First-principles data

(In, Y)-codoped AlN in the rocksalt structure (12.5% and 12.5% of cation sites, respectively), zero external stress, random alloy modelled by one Al$_{36}$In$_6$Y$_6$N$_{48}$ SQS / r2SCAN+rVV10 / mean net Bader charge of Al 2.52 e / mean net Bader charge of Y 1.99 e / mean net Bader charge of In 1.67 e / mean net Bader charge of N -2.34 e
monoclinic (P21/c) Hf0.5Zr0.5O2 with Al on 6.25% of the cation sites, Ti on 3.12% of the cation sites and compensating vacancies on 1.56% of the O sites, stress-free, one quasi-random Zr15Hf14Al2TiO63 cell / r2SCAN+rVV10 / mean net Bader charge of Al 2.59 e / mean net Bader charge of Hf 2.72 e / mean net Bader charge of Zr 2.68 e / mean net Bader charge of Ti 2.35 e / mean net Bader charge of O -1.36 e